Simulation summary

HfSiO4 in I4_1/amd, Ti substituting for Hf (Ti_Hf), net spin 1 μB at charge -1 and 2 μB at charge -2; DD-r2SCAN (remark: the carrier changes its orbital on the way; from an extrapolated curve; such barriers missed their lab check, and real ones can be far lower); classical thermal barrier for electron capture from the 1D configuration-coordinate model, starting charge state -1: 0.02 eV
the aqueous cleavage of the Ge-H bond of GeH2(GeH3)-H (a cluster model of germanium) by HF with H3O⁺, 3 further explicit waters, etchant at 1 mol/L, its parts already together, direct path with no adduct; PBE0-D3(BJ)/SMD//B3LYP-D4 (remark: this method missed its lab check; the change with temperature is unreliable; ωB97M-V's barriers for Ge and SiGe are far above those from measured etch rates); log10 of the reaction rate per bond in 1/s from the Eyring equation at 80 °C with the preassociated etchant complex at 1 M: -7.7
rutile SnO2 in P42/mnm, Zn on Sn's site, net spin 3 μB at charge +1 and 2 μB at charge 0; r2SCAN meta-GGA (remark: the same atoms are lower as another defect; one charge would lose its carrier to a band; this method missed its lab check); charge-state transition level (+/0) referenced to the VBM: -0.19 eV; charge-state transition level (+/0) under the CBM: 1.97 eV
unsupported monoclinic θ-Al2O3(001) film (C2/m, 3 cation layers), indexed on a 11.8 × 2.9 × 5.6 Å cell, bare; r2SCAN on r2SCAN+rVV10 geometries (remark: not checked against measurements; it may have no barrier to the lower form; only metastable); surface energy σ (mean of both faces): 2.1 J/m²; energy relative to the bulk α (corundum, R-3c) phase: 790.0 meV per cation; magnitude of the vacuum potential step across the slab: 0.65 eV
exchange reaction ScCl3(g) + In(CH3)3(g) → Sc(CH3)Cl2(g) + In(CH3)2Cl(g); collision-limit rate theory on PBE0-D3(BJ)//ωB97X-D3(BJ) (remark: not checked against measurements; no saddle was found, and the real rate may be far lower; the pair may be trapped as a complex); log10 of an upper limit on the rate constant (cm³ molecule⁻¹ s⁻¹) at 100 °C in the high-pressure limit: -16.2; log10 of an upper limit on the rate constant (cm³ molecule⁻¹ s⁻¹) at 200 °C in the high-pressure limit: -14.6; log10 of an upper limit on the rate constant (cm³ molecule⁻¹ s⁻¹) at 300 °C in the high-pressure limit: -13.5; log10 of an upper limit on the rate constant (cm³ molecule⁻¹ s⁻¹) at 400 °C in the high-pressure limit: -12.8
InGaZnO4 in P2/m, N substituting for O adjacent to a H interstitial defect (N_O–H_i), with its cations ordered, on the O site with 2 Ga + 2 Zn neighbours at a mean 2.03 Å, net spin 1 μB at charge +1 and 0 μB at charge 0, in a metastable form at charge +1; HISS (remark: one charge is never the lowest (negative U); the pair isn't bound at some charges; this method missed its lab check); charge-state transition level (+/0) referenced to the VBM: 0.95 eV; charge-state transition level (+/0) under the CBM: 3.09 eV
amorphous InZnO_x (In/Zn = 2/1), O atom (bonded to 4 In; 3.24 Å from the defect) at an O vacancy holding one H (charge +1; as H on metal; the missing O was bonded to 3 In and 1 Zn; nearest metals Zn at 2.0 Å, In at 2.1 Å, In at 2.2 Å, In at 2.8 Å and In at 3.5 Å); LAK on r2SCAN geometries (remark: such values missed their lab check; a learned potential made the glass); NQCC C_Q for ¹⁷O: 2.13 MHz
amorphous InZnO_x (In/Zn = 5/1), O atom (bonded to 4 In; 2.75 Å from the defect) at interstitial H (charge -1; as a hydroxyl; nearest metals Zn at 2.2 Å, In at 2.3 Å, In at 2.6 Å, In at 2.8 Å and In at 3.4 Å); LAK on r2SCAN geometries (remark: such values missed their lab check; a learned potential made the glass; it may ionize in a larger cell; metals trap two of the electrons, and in HSE06 such forms are almost never as stable as charge +1); NQCC C_Q for ¹⁷O: -2.00 MHz
amorphous 1:4:1 indium-gallium-zinc oxide, O atom (bonded to 2 In and 1 Ga; 2.41 Å from the defect) at interstitial H (charge -1; as a hydroxyl; nearest metals Ga at 2.4 Å, Ga at 2.4 Å, Ga at 2.5 Å, In at 2.6 Å and Ga at 2.8 Å); LAK on r2SCAN geometries (remark: such values missed their lab check; a learned potential made the glass; metals trap two of the electrons, and in HSE06 such forms are almost never as stable as charge +1; includes a lasting rearrangement of the glass); NQCC C_Q for ¹⁷O: 4.83 MHz
baddeleyite (ZrO2), Cl substituting for O adjacent to Si substituting for Zr (Cl_O–Si_Zr), charge 0, spin 1/2, on the O site with 3 Zr at a mean 2.09 Å, about C1 symmetry, nucleus: Si with 5 O at 1.72 to 1.86 Å and 1 Cl at 2.35 Å, part of the defect, 4.67 Å from the atom with the most spin; PBEsol on HSE06 geometries (remark: this charge is never the stable one); site spin magnetisation (Voronoi-cell integration): 0.000 electrons
H2 adsorbed on Al/Ru-terminated RuAl(110); detailed balance with unit sticking on RPBE//rev-vdW-DF2 (remark: the same calculation in rev-vdW-DF2 missed its lab check on binding energies); log10 of the rate constant for desorption in s⁻¹ at 200 °C: 8.7; log10 of the rate constant for desorption in s⁻¹ at 300 °C: 9.7; log10 of the rate constant for desorption in s⁻¹ at 400 °C: 10.4
amorphous 1:1:2 indium-gallium-zinc oxide, O atom (bonded to 2 In, 1 Ga and 1 Zn; to 2 In and 1 Ga without the defect; 3.66 Å from the defect) at an O vacancy holding one H (charge -1; as H on metal; the missing O was bonded to 1 In and 3 Zn; nearest metals Zn at 1.7 Å, In at 1.8 Å, Zn at 2.2 Å, Zn at 2.5 Å and Zn at 3.5 Å); HSE06 on r2SCAN geometries (remark: such values missed their lab check; a learned potential made the glass; it may ionize in a larger cell; metals trap two of the electrons, and in HSE06 such forms are almost never as stable as charge +1); NQCC C_Q for ¹⁷O: 4.91 MHz
interstitial Ta in organosilicate glass (SiCOH) with a CH3/Si ratio of 2/3, charge +1, Fermi level at mid-gap, mean over cells' lowest sites; PBEsol on r2SCAN geometries (remark: not checked against measurements; the glass is a bond-switching model); E_sol (ref. bulk Ta): 3.94 eV; solution energy referenced to the isolated Ta atom: -4.99 eV
reaction MoO2Cl2(g) + 4 NH3(g) → MoN(s) + 3 H2(g) + 3/2 N2(g) + 2 HCl(g) + 2 H2O(g); rev-vdW-DF2 (remark: this method missed its lab check, putting depositions too far uphill); ΔE_rxn (electronic): 2.73 eV; free energy change of the reaction at 200 °C, 1 bar of each gas: -0.02 eV; free energy change of the reaction at 300 °C, 1 bar of each gas: -0.42 eV; free energy change of the reaction at 400 °C, 1 bar of each gas: -0.83 eV
α-quartz GeO2 in P3121, Al on Ge's site next to Si on Ge's site, charge 0, spin 1/2, about C1 symmetry, nucleus: Si with 4 O at 1.60 to 1.63 Å, part of the defect, 3.48 Å from the atom with the most spin; PBEsol on HSE06 geometries (remark: HSE06, which gave the structure, may spread the hole too far; the isotropic part lacks core polarization); ²⁹Si isotropic hyperfine coupling constant: 3.64 MHz; anisotropic ²⁹Si hyperfine constant b (A∥ = a + 2b): -0.31 MHz
(-111)-oriented monoclinic HfO2 after surface hydroxylation (2.3 × 10¹⁴ terminal and 2.3 × 10¹⁴ bridging OH groups/cm²), surface O atom (bonded to H and Hf, and to Ta of the adsorbate; donating an H bond to O; 0.3 Å above the adsorbate-free surface's top heavy atom) beside intact adsorbed TaF5, coverage 0.76 per nm²; r2SCAN ΔSCF on r2SCAN+rVV10 geometries (remark: its lab check passed, but had no case like this; partly dissociated, with a bond stretched by over 18%; a bond of the surface opens); O 1s BE (vs. E_vac of the adsorbate-free surface, one-point calibration to experiment): 536.64 eV; E_B(O 1s) − E_B(substrate O 1s): 1.44 eV; initial-state term of ΔE_B(O 1s) relative to the substrate line: 0.52 eV; final-state contribution to the O 1s core-level shift relative to the substrate peak: 0.92 eV
amorphous GaZnO_x (Ga/Zn = 5/1), O atom (bonded to 3 Ga; 3.46 Å from the defect) at an O vacancy (charge 0; the missing O was bonded to 3 Ga; nearest metals Ga at 1.6 Å, Ga at 1.7 Å, Ga at 2.1 Å, Zn at 2.8 Å and Ga at 3.0 Å); LAK on r2SCAN geometries (remark: such values missed their lab check; a learned potential made the glass); NQCC C_Q for ¹⁷O: 4.03 MHz
amorphous InGaO_x (In/Ga = 1/5), O atom (bonded to 1 In and 2 Ga; 2.88 Å from the defect) at an O vacancy (charge +2; the missing O was bonded to 3 Ga; nearest metals Ga at 2.1 Å, Ga at 2.3 Å, Ga at 2.7 Å, Ga at 2.7 Å and Ga at 3.8 Å); HSE06 on r2SCAN geometries (remark: such values missed their lab check; a learned potential made the glass); NQCC C_Q for ¹⁷O: -3.90 MHz
bare tetragonal SrTiO3(001), TiO2-ended, ordered monolayer of the thiol C6H6S (R-SH → RS* + H*, R = phenyl, H* on a surface anion), 4.95 molecules per nm², 3 per cell; optB88-vdW on rev-vdW-DF2 geometries (remark: not checked against measurements; not every molecule is bonded to the surface; protons moved, so the layer isn't quite the equation's product); reaction energy per molecule relative to the uncoated surface and gas-phase molecules (negative = favorable): -1.38 eV
free-standing TiO2 in the rutile structure (P42/mnm, (110) slab, thickness = 6 cation layers), 2×1 cell, bare, doped with 2 Ga for Ti and 1 O vacancy per 38 Å² cell, dopants in the middle layers; r2SCAN+rVV10 (remark: not checked against measurements; the k-mesh can miss a band edge); IP (surface with the higher vacuum level): 7.74 eV; ionisation potential referenced to the lower of the two faces' vacuum levels: 7.36 eV; electron affinity of the surface with the higher vacuum level: 5.72 eV; electron affinity relative to the lower of the film's two vacuum levels: 5.34 eV; computed band-gap energy (counting any surface states): 2.0 eV
the gas-phase protolysis Pt(CH3)2CpCl + HCl → Pt(CH3)CpCl2 + CH4; ωB97X-D3(BJ); R_Pt–C (reacting bond in reactant 1): 2.05 Å; Mayer's bond order for the reacting platinum-carbon bond in the first-listed reactant: 0.92; Hirshfeld atomic charge on platinum in reactant 1: 0.49 e; H–Cl bond length (reacting bond, second reactant): 1.28 Å; H–Cl Mayer bond order in the second reactant (reacting bond): 0.99
fourth transition state in the aqueous cleavage of the Si-N bond of Si(OSiH3)(NH2)2-NHSiH3 (a cluster model of silicon oxynitride) by HF with H3PO4, 3 further explicit waters, etchant at 1 mol/L, its parts already together, associative path; at this point: 2 H transfers; B3LYP-D4/C-PCM; d(Si–N) for the bond to the leaving group: 1.848 Å; unsigned wavenumber of the imaginary mode: 636 1/cm
all-amorphous HfO2-on-InGaZn4O7 stack, O vacancy (charge 0; 3.1 Å into the amorphous HfO2 from the interface; nearest its centre are Zn at 1.7 Å, Hf at 2.1 Å and Hf at 2.1 Å) in a stack; PBEsol on HSE06 geometries (remark: atoms' shifts narrowly missed their lab check; one small model of the interface; includes a wider rearrangement of the stack); initial-state O 1s BE shift due to the defect for the atom with the higher of 2 distinct values 3.3 Å from its center: 0.16 eV; defect-induced initial-state O 1s binding-energy shift for one atom 3.7 Å from the defect center (3rd highest value among 3 site types at that distance): -0.25 eV; defect-induced initial-state O 1s binding-energy shift for one atom 3.7 Å from the defect center (2nd highest value among 3 site types at that distance): 0.04 eV; change in O 1s binding energy on introducing the defect (initial-state model, single-atom value, highest among 3 kinds of site 3.7 Å from the defect centre): 0.29 eV
gaseous TiH(NHMe)3, name: hydridotris(methylamido)titanium; binary-encounter-Bethe (BEB) theory on G0W0 levels//ωB97X-D3(BJ) (remark: not checked against measurements); Maxwellian electron-impact ionization rate coefficient at T_e = 2 eV: 8.5e-16 m³/s; Maxwellian electron-impact ionization rate coefficient at T_e = 3 eV: 5.9e-15 m³/s; Maxwellian electron-impact ionization rate coefficient at T_e = 5 eV: 3.4e-14 m³/s; Maxwellian electron-impact ionization rate coefficient at T_e = 10 eV: 1.6e-13 m³/s
Hf0.75Zr0.25O2 (polar orthorhombic Pca2₁) doped with Y on 12.5% of the cation sublattice and charge-balanced by vacancies on 3.12% of O sites, stress-free, one quasi-random Hf21Zr7Y4O62 cell; DFT-LDA (remark: not checked against measurements); Hill-averaged bulk modulus: 224 GPa; shear modulus (Voigt–Reuss–Hill average): 93 GPa
α-cristobalite SiO2(101) surface with a single-silanol density of 4.9 nm⁻², reaction O-Cr(acac)2* + H2O → O-Cr(OH)(acac)* + Hacac (co-reactant's ligand exchange; following O-H* + Cr(acac)3 → O-Cr(acac)2* + Hacac; the grafted Cr is bonded to one O and one OH of the surface), 1.63 nm² cell; r2SCAN+rVV10 (remark: the saddle may be that of another motion); ΔZPE‡ (transition state minus adsorbed state): -0.03 eV; ΔZPE of the transition state relative to the separated reactants: 0.10 eV
amorphous In-Ga oxide (In:Ga = 1:2), H atom (neighbours Ga at 1.58 Å (which has 3 O), Ga at 1.89 Å (4 O), In at 2.42 Å (4 O); nearest O at 2.51 and 2.63 Å) at an O vacancy holding one H (charge 0; as H on metal; the missing O was bonded to 1 In and 3 Ga; nearest metals Ga at 1.4 Å, Ga at 2.2 Å, In at 2.3 Å, Ga at 2.7 Å and Ga at 3.3 Å); LAK on r2SCAN geometries (remark: a learned potential made the glass; it may ionize in a larger cell; this form is never the stable one in HSE06); s-orbital spin population in the atom's PAW sphere: -0.002 electrons
Cu in Fm-3m, adsorbed atomic B on the (111) surface, unreconstructed, with the B step (close-packed, with a triangular microfacet), on the vicinal (332) surface with terraces 11.7 Å wide, one B per 7.6 Å of step, with B in the terrace's middle, in an fcc hollow, bonded to 3 Cu of the terrace; r2SCAN+rVV10 on rescaled PBEsol geometries (remark: not checked against measurements); relative energy ΔE with respect to the most favorable terrace site: 0.00 eV
diamond (C), Os substitutional (Os_C), charge +1, spin 1/2, about D2d symmetry, nucleus: C with 4 C at 1.54 to 1.56 Å, 2.97 Å from the atom with the most spin, mean of 4 alike; DD-PBE0 on HSE06 geometries; isotropic HFCC for ¹³C: -0.95 MHz; ¹³C anisotropic hyperfine parameter b (A∥ = a + 2b): 0.71 MHz; site spin magnetisation (Voronoi-cell integration): 0.001 electrons
reaction Ir(MeCp)(cod)* + O* → Ir(cyclo[CCH2CH2CHCHCH2CH2CH])(MeCp)* + OH* on Ir(211) precovered with 7.7 O per nm², 1.82 nm² cell, cod: 1,5-cyclooctadiene; harmonic transition-state theory on rev-vdW-DF2 (remark: this method missed its lab check on clean surfaces' barriers; an adsorbed state may be short-lived; may be too fast, as any rise to the separated fragments isn't counted); log10 of the forward reaction rate per site in s⁻¹ at unit coverages and 200 °C: -0.7; log10 of the forward reaction rate per site in s⁻¹ at unit coverages and 300 °C: 1.7; log10 of the forward reaction rate per site in s⁻¹ at unit coverages and 400 °C: 3.4
SiO2 on Si(001), Si dangling bond (backed by three Si, a centre of the Pb family) near the interface, 0.9 Å into the Si from interface 1, total charge 0, reaction: Si-F + H2O → Si-OH + HF; r2SCAN+rVV10 + transition-state theory with a kT/h prefactor (remark: one path at one site in one model; the products have a lower arrangement; not checked against measurements); decadic logarithm of the ZPVE-corrected rate constant of the reverse reaction in s⁻¹ at 125 °C: 3.6; decadic logarithm of the ZPVE-corrected rate constant of the reverse reaction in s⁻¹ at 400 °C: 7.6
zinc-blende ZnS in F-43m, Ni substituting for Zn (Ni_Zn); r2SCAN meta-GGA; nearest-neighbor Ni-S distance (charge state 0): 2.29 Å; Ni displacement from the ideal lattice site, charge state 0: 0.11 Å; nearest-neighbor Ni-S distance (charge state -1): 2.27 Å; Ni displacement from the ideal lattice site, charge state -1: 0.05 Å